First-principles data

According to DFT (PBEsol), orthorhombic MoNi5 (space group Cmmm) has a density of 9.706 g/cm³, a mean distance to the nearest neighbour of 2.477 Å, a lattice constant a of 3.554 Å, a lattice constant b of 10.52 Å, a lattice constant c of 3.562 Å and a mean distance from the Ni site to its 12 nearest neighbours of 2.505 Å.

At the DFT (r2SCAN) level, monoclinic SrInClBr2 (space group P21/m) shows a mean distance from In to its 4 nearest neighbours of 3.169 Å.

According to OFR2, cubic Hf2Ru6C (space group Fm-3m) (remark: doubtful: it includes the strain energy of another functional's geometry) has a formation energy of -0.36 eV/atom.

According to DFT (PBEsol), tetragonal Zr2AgCu (space group P4mm) has an elastic Debye temperature of 321.4 K.

At the DFT (r2SCAN) level, triclinic SnPbAuBr7 (space group P1) (remark: without LO-TO splitting) shows a highest zone-center phonon frequency of 240 cm-1.

At the DFT (r2SCAN) level, trigonal SrRuTeO6 (space group P312) (remark: without LO-TO splitting) shows a highest zone-center phonon frequency of 672 cm-1.

At the DFT (PBEsol) level, cinnabar-type HgTe ((11-20) in-plane biaxial strain of -1%) shows a lowest optical phonon at the zone centre (negative if imaginary) of 23.16 cm⁻¹.

According to hybrid DFT (HSE06), hexagonal GeSe2 (space group P63mc) ((0001) in-plane biaxial strain of -4.5%) has a density of states within about 0.2 eV of the Fermi level of 0.111 states/eV per atom.

According to DFT (PBEsol), wurtzite ZnSe has an elastic constant C33 of 124.2 GPa, an elastic constant C44 of 23.33 GPa, a Poisson's ratio (Hill average) of 0.312, a longitudinal speed of sound in a polycrystal of 4.390 km/s, a transverse speed of sound in a polycrystal of 2.293 km/s and an elastic Debye temperature of 270.9 K. As measured, ZnSe (F-43m) has a Poisson's ratio of 0.28 (polycrystal, CVD), a longitudinal speed of sound of 4.37 km/s, a transverse speed of sound of 2.46 km/s and a Debye temperature of 275 K (low-temperature limit).

According to DFT (PBEsol), hexagonal MgRh5 (space group P-62m) has a density of states within about 0.2 eV of the Fermi level of 1.217 states/eV per atom, a shear modulus (Hill average) of 100.6 GPa, a Young's modulus (Hill average) of 261.6 GPa, an elastic constant C11 of 366.4 GPa, an elastic constant C12 of 146.6 GPa and an elastic constant C13 of 137.6 GPa.

At the DFT (PBEsol) level, rhombohedral InAl5As6 (space group R3) shows a bulk modulus of 69 GPa.

At the DFT (r2SCAN) level, monoclinic Cs2AcLaS3O (space group Pm) (remark: without LO-TO splitting) shows a highest zone-center phonon frequency of 348 cm-1.

According to DFT (PBEsol), chalcopyrite LiInTe2 (+2.4% (110) biaxial strain, out-of-plane dimension fixed) (remark: without LO-TO splitting) has a highest zone-center phonon frequency of 298 cm-1.

According to DFT (PBEsol), tetragonal AgZn2InSe4 (space group I-42m) (remark: without LO-TO splitting) has a highest zone-center phonon frequency of 219 cm-1.

At the DFT (PBEsol) level, orthorhombic Ga2AlP2As (space group Imm2) ((010) in-plane biaxial strain of +2%) shows a static dielectric constant of 13.0.

According to r²SCAN-L, hexagonal NbAg2 (space group P6/mmm) has a volume of 17.4 Å³/atom.